crystal & space group & case & method & remark & result \\
\hline
WO₂ adsorbate on a tetragonal WSi₂(112) slab with Si termination and a pre-existing O adlayer of 12.9 atoms nm⁻² & - & simulation cell of 1.24 nm² in the surface plane & rev-vdW-DF2 & this method missed its lab check on clean surfaces; the surface itself rearranges; the layer rearranges into a higher form than its reference, and a lower one may exist; may include a further rebuilding of the surface & surface binding energy of the adsorbate, Eb (negative if bound) -4.29 eV \\
rutile SnO2 & P42/mnm & Ir on Sn's site, charge +2, spin 1/2, about D2h symmetry, nucleus: Sn with 6 O at 2.05 to 2.08 Å, 5.87 Å from the atom with the most spin, mean of 4 alike & HSE06 & - & Voronoi atomic spin population ρ 0.000 electrons \\
bare Rh(111) substrate & - & ordered monolayer of the thiol C11H22S (R-SH → RS* + ½ H2, R = undec-10-enyl), packing density 5.36 molecules/nm², 1 per supercell & r2SCAN+rVV10 on rev-vdW-DF2 geometries & not checked against measurements & monolayer formation energy per molecule from the uncoated substrate and the vapor (negative values favorable) -2.79 eV; bare-substrate work function 5.25 eV \\
HZO & Pc, No. 7 & gallium-vacancy pair (GaHf–VO), ferroelectric orthorhombic phase with alternating (001) planes of Hf and Zr, q = 0, S = 1/2, at the O site neighboring 2 Hf and 1 Zr at 2.11 Å on average, near-C1 symmetry & PBEsol on HSE06 geometries & this charge is never the stable one & integrated spin density summed over all Ga sites 0.38 electrons; integrated spin density summed over all Hf sites 0.07 electrons; integrated spin density summed over all O sites 0.42 electrons; integrated spin density summed over all Zr sites 0.12 electrons \\
Ag substituted at the Pd position in non-crystalline Pd₈₀Si₂₀ & - & site-averaged & RPBE on r2SCAN geometries & not checked against measurements; a learned potential made the glass; some hops differ from the host atom's; only 2 sites gave a value; sites were chosen for an easy hop of the host's atom & attractive interaction energy with a neighbouring Pd vacancy (negative if repulsive) 0.10 eV \\
Ge diffusion along the Σ5 (210)[001] symmetric tilt grain boundary in fcc Ir & - & - & r2SCAN & this method missed its lab check & Ge_Ir–V_Ir pair migration barrier along [001] 1.57 eV; Ge_Ir–V_Ir pair migration barrier along [12̄0] 2.06 eV; diffusion barrier of the Ge interstitial or interstitialcy along [001] 1.27 eV; diffusion barrier of the Ge interstitial or interstitialcy along [12̄0] 2.22 eV \\
Si(110) with a full layer of H, one on each top Si atom & - & etch step Cl(g) → Cl (on the site's own Si), with the surface's Si-Si parted (the first reaction of Cl• near the Si-Si chain bond of (*Si)(*SiH)2SiCl), lateral cell area of 1.25 nm² & rev-vdW-DF2//r2SCAN+rVV10 & not checked against measurements; without the halogen atom's spin-orbit coupling & energy of reaction, separated reactants to product -1.70 eV \\
monoclinic ZrO2 & P21/c & Ge on Zr's site next to interstitial O, charge +1, spin 1/2, about C1 symmetry, nucleus: O with 4 Zr at 2.14 to 2.28 Å, 2.79 Å from the atom with the most spin & r2SCAN on HSE06 geometries & - & ¹⁷O quadrupolar coupling constant CQ -0.81 MHz; Voronoi atomic spin population ρ 0.020 electrons \\
clean NiSi(010) slab (Miller indices referred to the Pnma cell with b shortest) & - & C atom (bonded to 3 C and O) of intact adsorbed tBuOH, surface coverage 0.89 nm⁻² & r2SCAN ΔSCF on r2SCAN+rVV10 geometries & not checked against measurements; the thin slab distorts; the surface is metastable, as it has a lower form & core-level C 1s binding-energy shift (relative to C bonded to O and 3 C in gaseous tBuOH, after adding the adsorbate-free surface's work function) -0.07 eV; initial-state part of the C 1s shift (relative to C bonded to O and 3 C in gaseous tBuOH, after adding the adsorbate-free surface's work function) 2.12 eV; final-state (screening) part of the C 1s shift (relative to C bonded to O and 3 C in gaseous tBuOH, after adding the adsorbate-free surface's work function) -2.19 eV \\
wurtzite aluminum nitride & P6₃mc, No. 186 & titanium-yttrium pair (TiAl–YAl), charge -1, spin 1, about Cs symmetry, nucleus: Y with 5 N at 2.12 to 2.80 Å, part of the defect, 3.11 Å from the atom with the most spin & HSE06 & hardly checked against measurements for such a metal; the isotropic part lacks core polarization & ⁸⁹Y isotropic hyperfine coupling constant 1.35 MHz; ⁸⁹Y uniaxial hyperfine constant (A∥ − a_iso)/2 -0.43 MHz \\
hydroxylated (1̄11) face of monoclinic-phase HfO₂ with singly coordinated OH at 2.3 nm⁻² and bridging OH at 2.3 nm⁻² & - & band of the antisymmetric deformation of CH3 bonded to Al and Hf (the higher in wavenumber of 2 such; one mode per cell) at the reacting site after the step O-H* + AlMe3 → O-AlMe2* + CH4, lateral cell size 1.3 nm² & PBEsol & such values missed their lab check in r2SCAN+rVV10; the product may have lower forms & harm. freq. 1390 cm⁻¹ \\
α-cristobalite SiO₂(101) slab bearing 4.9 single silanols (≡Si-OH) per square nanometer of surface & - & band of the bend of OH bonded to Si (mixed with the C-C stretch of CH3 bonded to C; the lower in wavenumber of 2 such; 2 modes per cell) at the reacting site after the step O-SiMe3* + SiH2(NEt2)2 → O-SiH2(NEt2)* + SiMe3(NEt2) (earlier: SiMe3(NMe2) binds at O-H and loses NMe2 as HNMe2), lateral cell size 1.6 nm² & r2SCAN+rVV10 & such values missed their lab check in r2SCAN+rVV10; the product may have lower forms & lower end of the band's harmonic frequency range 1025 cm⁻¹; harmonic frequency ω of the band's highest-frequency mode 1034 cm⁻¹; harmonic IR band position for out-of-plane polarization 1033 cm⁻¹; IR frequency in the harmonic approximation, with the E-field along the surface 1027 cm⁻¹ \\
[Hf(C₂H₄NO₂)(OH)₂(H₂O)₃]⁺(aq) & - & pentagonal bipyramidal, singlet, ligand bound by 1 amine N and 1 carboxyl O; ligand, in any protonation state: glycinate & B3LYP-D4/C-PCM with no outer waters & - & Hf–O(carboxyl) bond length 2.145 Å; bond length d(Hf–N) to the amine donor 2.353 Å; d(Hf–OH) 1.999 Å; shortest Hf–Ow bond distance 2.263 Å; maximum Hf–O distance to coordinated water 2.331 Å \\
second TS of hydrolytic Si–O bond scission by H2O in aqueous SiF₃-OSi(OH)₃ (a molecular model of SiO₂) & - & 2 further explicit waters, in pure water, associative path; at this point: H transfer & ωB97M-V/SMD//B3LYP-D4 & - & Wiberg index of the scissile Si–O bond to the leaving group 0.66; partial charge on the central Si from IAO population analysis 2.02 e; IAO atomic charge on the departing O atom -1.03 e \\
the gas-phase oxidative addition RhCl(PF3) + CH3OH → RhH(CH3O)Cl(PF3) & - & - & PBE0-D3(BJ)//ωB97X-D3(BJ) & the same calculation in ωB97M-V missed its lab check on activation energies & ΔH‡ (298 K, singlet path, vs. separated reactants) 14.5 kJ mol⁻¹ \\
clean Mo(110) surface after addition of 4.8 H/nm² & - & recoil ejection of MoH from the surface, MoH with its shared ligands kicked outward normal to the surface, its Mo bonded to 10 surface Mo and 1 surface H atoms, its H atoms making 2 bonds to surface Mo, Mo 1.10 Å under the uppermost atom, 0.84 nm², 0 K & PBEsol on r2SCAN geometries & the same calculation in r2SCAN missed its lab check on differences between elements' cohesive energies & energy cost of removing a neutral MoH group with both fragment and surface held rigid 10.12 eV \\